Simulation summary

Crystal  Space group  Method  Result
SnBiAs2  R3m  r²SCAN+rVV10  interband contribution to ε2 at 0.5 eV 24; interband contribution to ε2 at 0.75 eV 29; interband contribution to ε2 at 1 eV 32; interband contribution to ε2 at 1.25 eV 25; interband contribution to ε2 at 1.5 eV 21; interband contribution to ε2 at 2 eV 25
ScPdCuAu  I-4m2  r²SCAN  modulus of rigidity (G) 53.8 GPa; Young's modulus 144 GPa; Poisson's ratio 0.34; density 10.9 g/cc; bulk modulus (K) 145 GPa; A^U 1.3